Calculated properties

orthorhombic calcium zinc oxide (CaZnO2) (space group Pnma, #62); r2SCAN; electron DOS effective mass: 0.37 m_0; effective density of states at the conduction band edge at 300 K: 5.6e+18 cm^-3; energy offset of the second conduction band from the first: 1.17 eV; effective hole mass: 1.6 m_0; effective hole mass for density of states calculations: 4.6 m_0; hole effective density of states (Nv) at 300 K: 2.5e+20 cm^-3
orthorhombic rubidium beryllium phosphide (RbBeP) (space group Pnma, #62); r2SCAN+rVV10; electron DOS effective mass: 3.4 m_0; effective density of states at the conduction band edge at 300 K: 1.6e+20 cm^-3; energy offset of the second conduction band from the first: 0.00 eV; effective hole mass: 0.54 m_0; effective hole mass for density of states calculations: 4.8 m_0; hole effective density of states (Nv) at 300 K: 2.6e+20 cm^-3